Si(111), with one H on each top Si atom, after adsorbing 3.5 HF per nm², removal of one surface atom as SiF3(g), 1.15 nm² cell
functional: r2SCAN+rVV10
remark: not checked against measurements; a rebuilt layer, which a real surface needn't reach; an upper bound
ΔE_removal at the most favorable site found, with any ligands drawn from the surface: 3.28 eV

initially bare monoclinic ZrO2(-111), after adsorbing 10.5 HBr per nm², removal of one surface atom as ZrBr4(g), 1.33 nm² cell
functional: RPBE//r2SCAN+rVV10
remark: not checked against measurements; a rebuilt layer, which a real surface needn't reach; an upper bound
ΔE_removal at the most favorable site found, with any ligands drawn from the surface: -0.14 eV

initially clean Rh(100) after adsorption of 10.5 O atoms per nm², removal of one surface atom as RhO2(g), 1.15 nm² surface cell
functional: rev-vdW-DF2//r2SCAN+rVV10
remark: not checked against measurements; a rebuilt layer, which a real surface needn't reach; an upper bound; r2SCAN+rVV10's magnetism here may be an artefact
ΔE_removal at the most favorable site found, with any ligands drawn from the surface: 5.64 eV

surface formed by adsorbing HCl on bare AlN(10-10) at an areal density of 9.7 nm⁻², removal of one surface atom as AlCl3(g), 0.93 nm² surface cell
functional: HSE06//r2SCAN+rVV10
remark: not checked against measurements; a rebuilt layer, which a real surface needn't reach; an upper bound
ΔE_removal at the most favorable site found, with any ligands drawn from the surface: 0.55 eV